According to r2SCAN on HSE06 geometries, Mg on a lattice site in germanium-I (at the measured lattice, charge -1, spin 1/2, about Cs symmetry, nucleus: Ge with 4 Ge at 2.42 to 2.46 Å, 2.42 Å from the atom with the most spin, mean of 2 alike) (remark: not fully relaxed; probably depends on the cell's size; sensitive to the k-mesh; the isotropic part lacks core polarization) has an isotropic ⁷³Ge hyperfine constant of 0.09 MHz and a ⁷³Ge anisotropic hf coupling A_aniso (A∥ = A_iso + 2A_aniso) of -1.44 MHz.